Sr2O(CN2) (#166), substitutional Mn impurity at the Sr site
functional: r²SCAN with HSE06 band edges
(+2/+1) level relative to the valence band maximum: 0.84 eV
(+2/+1) level's depth below the conduction band minimum: 4.08 eV

Y3Cu3Al (#12)
functional: r²SCAN
magnetic moment per atom: 0.00 μB per atom

Y3RhIr2Zn3 (#189)
functional: r²SCAN
size of the Ir NMR quadrupolar coupling C_Q: 416 MHz
max. NQR freq. (Ir): 208 MHz

RbBiCr4O14 (#14), substitutional Sn impurity at the Bi site, in equilibrium with the phases into which the crystal would decompose
functional: r²SCAN with HSE06 band edges
formation energy in the +1 charge state with the Fermi level at the valence band maximum: -0.73 eV